DFT results

HSE06 gives a V_O (q = 0) center (site 5 of 7) in GaGeO7ScSi in P1 (33-atom cell) a calculated largest spacing between adjacent energy levels near the Fermi level of 4.901 eV and a calculated energy separation between the highest filled and lowest empty states of 4.901 eV.
SevenNet-0 (machine-learned potential) gives InGa3Al2As4N2 in Cm a volume of 20 Å³/atom.